Calculated properties

We ran r2SCAN meta-GGA on SmBS₃ in No. 33 (evaluated at temperature T = 300 K) and found that its frequency at which the normalised accumulated lattice thermal conductivity reaches 50% is 38 cm^-1 and its frequency at which the normalised accumulated lattice thermal conductivity reaches 90% is 91 cm^-1.
We ran r2SCAN meta-GGA on SrNb2O4 in Pbcm (at 300 K) and found that its frequency at which the normalised accumulated lattice thermal conductivity reaches 50% is 146 cm^-1 and its frequency at which the normalised accumulated lattice thermal conductivity reaches 90% is 289 cm^-1.
When PSe in No. 14 (evaluated at temperature T = 300 K) is calculated with r²SCAN+rVV10, the frequency at which the normalised accumulated lattice thermal conductivity reaches 50% is 32 cm^-1 and the frequency at which the normalised accumulated lattice thermal conductivity reaches 90% is 126 cm^-1.
We ran r²SCAN+rVV10 on Y₂GeSe₄ in No. 227 (evaluated at temperature T = 300 K) and found that its frequency at which the normalised accumulated lattice thermal conductivity reaches 50% is 34 cm^-1 and its frequency at which the normalised accumulated lattice thermal conductivity reaches 90% is 112 cm^-1.
We ran r²SCAN+rVV10 on AuInSe2 in P42/m (at 300 K) and found that its frequency at which the normalised accumulated lattice thermal conductivity reaches 50% is 25 cm^-1 and its frequency at which the normalised accumulated lattice thermal conductivity reaches 90% is 104 cm^-1.
When WTeO₆ in No. 148 (evaluated at temperature T = 600 K) is calculated with r2SCAN meta-GGA, the frequency at which the normalised accumulated lattice thermal conductivity reaches 50% is 95 cm^-1 and the frequency at which the normalised accumulated lattice thermal conductivity reaches 90% is 167 cm^-1.
When RbCr3S3 in P63/m (at 300 K) is calculated with r2SCAN meta-GGA, the frequency at which the normalised accumulated lattice thermal conductivity reaches 50% is 80 cm^-1 and the frequency at which the normalised accumulated lattice thermal conductivity reaches 90% is 196 cm^-1.
When B₂S₂O₉ in No. 5 (evaluated at temperature T = 300 K) is calculated with r²SCAN+rVV10, the frequency at which the normalised accumulated lattice thermal conductivity reaches 50% is 119 cm^-1 and the frequency at which the normalised accumulated lattice thermal conductivity reaches 90% is 359 cm^-1.
We ran r2SCAN meta-GGA on magnesium tetraborate in No. 63 (evaluated at temperature T = 300 K) and found that its frequency at which the normalised accumulated lattice thermal conductivity reaches 50% is 132 cm^-1 and its frequency at which the normalised accumulated lattice thermal conductivity reaches 90% is 305 cm^-1.
When romarchite (tin monoxide) (evaluated at temperature T = 300 K) is calculated with r²SCAN+rVV10 (remark: Its ground state's k-mesh showed a gap that its calculated bands lack, so these runs had an insulator's smearing and k-points, and their numbers may be far off), the frequency at which the normalised accumulated lattice thermal conductivity reaches 50% is 57 cm^-1 and the frequency at which the normalised accumulated lattice thermal conductivity reaches 90% is 281 cm^-1.
When MnFeTi(PO₄)₃ in No. 161 (evaluated at temperature T = 300 K) is calculated with r²SCAN+U, the frequency at which the normalised accumulated lattice thermal conductivity reaches 50% is 58 cm^-1 and the frequency at which the normalised accumulated lattice thermal conductivity reaches 90% is 175 cm^-1.
When BaAgSb in No. 194 (evaluated at temperature T = 300 K) is calculated with r²SCAN+rVV10, the frequency at which the normalised accumulated lattice thermal conductivity reaches 50% is 43 cm^-1 and the frequency at which the normalised accumulated lattice thermal conductivity reaches 90% is 79 cm^-1.
We ran r2SCAN meta-GGA on Gd₂Ti₄O₁₁ in No. 15 (evaluated at temperature T = 600 K) and found that its frequency at which the normalised accumulated lattice thermal conductivity reaches 50% is 53 cm^-1 and its frequency at which the normalised accumulated lattice thermal conductivity reaches 90% is 282 cm^-1.
When ScGaS3 in Pnma (at 300 K) is calculated with r2SCAN meta-GGA, the frequency at which the normalised accumulated lattice thermal conductivity reaches 50% is 47 cm^-1 and the frequency at which the normalised accumulated lattice thermal conductivity reaches 90% is 112 cm^-1.
We ran r²SCAN+rVV10 on CuAlP₂S₆ in No. 146 (evaluated at temperature T = 300 K) and found that its frequency at which the normalised accumulated lattice thermal conductivity reaches 50% is 45 cm^-1 and its frequency at which the normalised accumulated lattice thermal conductivity reaches 90% is 98 cm^-1.
We ran r²SCAN+rVV10 on Ca₃Se₂S in No. 164 (evaluated at temperature T = 300 K) and found that its frequency at which the normalised accumulated lattice thermal conductivity reaches 50% is 80 cm^-1 and its frequency at which the normalised accumulated lattice thermal conductivity reaches 90% is 157 cm^-1.